Simulation summary

Task: estimate the DFT (PBEsol) result for a Ga substitutional on B in Fe2B (diiron boride) (space group I4/mcm, no. 140) (with 6.25% gallium).
Answer: cell parameter a 5.031 angstrom, unit-cell edge length c 4.195 angstrom, average distance from the dopant site to its 10 nearest neighbors 2.271 angstrom and ΔV_atom/V_atom 2.813 %

Q: What does r2SCAN meta-GGA give for a B substitutional on N (next to 3 Mo and 3 V) in V3Mo5N8 (space group P-3m1, no. 164) (1 of 16 replaced)?
A: The ΔE_sub is 1.6 eV.

Task: estimate the DFT (PBEsol) result for an Ag substitutional on Ru in WC-type ruthenium monoboride (1 of 18 replaced) (remark: doubtful).
Answer: ΔE_sub 3.5 eV

Task: estimate the DFT (PBEsol) result for an As substitutional on Pb (6-fold site) in minium (red lead) (1 of 12 replaced).
Answer: ΔE_sub -0.6 eV